DFT results

Task: estimate the r²SCAN result for an O atom (bonded to 2 In and 1 Zn at 1.86 to 2.09 Å) in low-density non-crystalline InGaZnO4 (mass density 5.24 g/cm³) (sample 4, generated by quenching, no defect introduced) (remark: such values missed their lab check; a learned potential made the glass).
Answer: quadrupole coupling C_Q of ¹⁷O -4.99 MHz and field-gradient asymmetry η 0.82